DFT results

epsilon-TiH2 (pressurized to 7.5 GPa) was studied in DFT-PBEsol, where its electronic MFP λ_e (T = 300 K) equals 9.341 nm.

Within DFT-PBEsol, AlB2-type MgB2 (uniaxial strain ∥ [11-20]: -1.5%) is found to have an electronic MFP λ_e (T = 300 K) of 19.79 nm.

the Ti-Nb-Mo compound TiNbMo2 (space group Fm-3m) was studied in DFT-r2SCAN, where its electronic MFP λ_e (T = 300 K) equals 4.436 nm.

Within DFT-PBEsol, L12 Zr3Al is found to have an electronic MFP λ_e (T = 300 K) of 4.871 nm.